Computed values

DFT (r2SCAN) run on Pt8Sn(0001) slab (space group P-31m) finished: surface energy = 1.46 J/m2
DD-r2SCANH with spin-orbit coupling run on Li2BeNb2O5 (space group R3m) finished: difference between the lowest direct and fundamental band gaps (E_dir − Eg) in DD-r2SCANH = 0.00 eV
DFT (r2SCAN) run on CdZn2As2 (space group P4_2/nmc) finished: mean atomic volume = 22.1 Å³/atom
DFT (r2SCAN) run on BaSiSe2S (space group Pnma) finished: formation energy = -1.37 eV/atom